Formula; Space group; Case; Theory; Remark; Result
Y3Ru3Zn8; C2/m; point defect Au_Ru (8-fold site), on 1 of 6 sublattice sites; GGA-PBEsol; -; DOS within ~0.4 eV of EF 0.637 states/eV per atom
BaPt4Si4(100) surface; I4/m; 8.4 Å thick layer; optPBE-vdW; doubtful: it includes the strain energy of another functional's geometry; surface energy γ 1.24 J/m2
C15 ScAl2; Fd-3m; neutral C interstitial, 24-atom cell; r²SCAN; -; DOS within ~0.4 eV of EF 0.442 states/eV per atom
Y3BiTe2; C2/m; -; PET-OMat-S (machine-learned potential); -; "GH 23.04 GPa; Hill Young's modulus EH 60.84 GPa; ν_VRH 0.321; polycrystalline longitudinal elastic wave velocity vl 3.609 km/s; polycrystalline transverse sound velocity 1.855 km/s; Debye temperature derived from elastic moduli 198.6 K"
ScRhPtIn; -; slab model of the (100) surface, thickness ≈ 11 Å; r²SCAN; -; vacuum work function 3.98 eV
BaInAs(100) surface; Pnma; 7.8 Å thick layer; LDA; -; computed energy gap 0.00 eV
SrGa2B2O7; Cmcm; point defect Ga_i^{×}, simulation box of 48 atoms; HSE; -; maximum host-atom displacement Δr_max 1.170 Å
Zr4ZnO2; P21/m; -; r2SCAN+D3(BJ)-ATM; -; DOS within ~0.4 eV of EF 0.461 states/eV per atom
BaMgS2(100) surface; Pnma; 3.6 Å thick layer; GGA-PBEsol; -; surface energy γ 0.59 J/m2
Cr2PdTe6; P-31m; two-dimensional crystal, 2L; r2SCAN+rVV10; -; magnetic moment per atom 0.60 μ_B/atom
Ba2HfS2Se2; I4/mmm; (001) surface, 16.2 Å film; r²SCAN; -; computed energy gap 1.00 eV
Sr5Pd2In; Fmmm; point defect La_Sr (3-fold site), on 1 of 20 sublattice sites; r2SCAN+SOC; -; DOS within ~0.4 eV of EF 0.545 states/eV per atom